Calculated properties

| Crystal | Symmetry | Functional | Total magnetic moment per atom [Bohr magnetons per atom] |
|---|---|---|---|
| tetragonal CoAu | P4/mmm, #123 | PBE | 0.86 |